DFT results

Crystal  Symmetry  Case  Functional  Result
CdZnTe2  P-4m2  -  r²SCAN  ion-clamped dielectric constant (r²SCAN) 7.69
(001) BaBi6O4(PO4)4 surface  P-1  -  band alignment (HSE06, as a correction to r²SCAN)  barrier height for electron injection from InP (HSE06) 2.38 eV; Ev(InP) − Ev at the HSE06 level 1.14 eV; limiting energy barrier from InP at the lowest-energy facet with the HSE06 hybrid functional 1.14 eV
Ti3Ga2Sn  Immm  (100) surface, slab: large  learned potential, on a structure that it relaxed and DFT didn't  ΔE_H* (MLFF energy and relaxation, not DFT-relaxed) -0.27 eV; ΔE_N* (MLFF energy and relaxation, not DFT-relaxed) -1.16 eV; E_ads(H) − E_ads(N) from an MLIP (MLIP-relaxed structure, no DFT relaxation) 0.89 eV
(10-10) InAl3Te6 surface  P32  -  r²SCAN+rVV10  surface energy σ 0.51 J/m²